According to r2SCAN, NaLi2CrO4 [I-42m] has an enthalpy of formation of -2.14 eV/atom.
According to r2SCAN+SOC, TiPdAu [I4mm] has an enthalpy of formation of -0.66 eV/atom.
At the vdW-DF3-opt1 level, Ti2Mo3Si3 [Ibam] (remark: doubtful: it includes the strain energy of another functional's geometry) shows an enthalpy of formation of -0.59 eV/atom.
At the r2SCAN+rVV10 level, Ti2CoGa3 [P63/mmc] shows an enthalpy of formation of -0.48 eV/atom.
According to r2SCAN+rVV10, MoVPt2Se8 [P2] (remark: doubtful) has an enthalpy of formation of -0.53 eV/atom.
According to LDA, Rb2HOCl [P21/m] (remark: doubtful: it includes the strain energy of another functional's geometry) has an enthalpy of formation of -1.86 eV/atom.
At the LDA level, MgCuP [F-43m] (remark: doubtful: it includes the strain energy of another functional's geometry) shows an enthalpy of formation of -0.38 eV/atom.
According to SevenNet-0 (machine-learned potential), Y5Ir4Ni [P4/mmm] has an enthalpy of formation of -0.72 eV/atom.
According to PET-MAD-S 1.6 (machine-learned potential), Pb7Ga2 [P-31m] has an enthalpy of formation of 0.10 eV/atom.
At the PBEsol level, BaCuAlSi2 [I-4m2] shows an enthalpy of formation of -0.35 eV/atom.
At the PET-OMat-S (machine-learned potential) level, Rh3Ga [Pm-3m] shows an enthalpy of formation of -0.26 eV/atom.
According to r2SCAN+D3(BJ), ScTiPt [P-62m] has an enthalpy of formation of -0.94 eV/atom.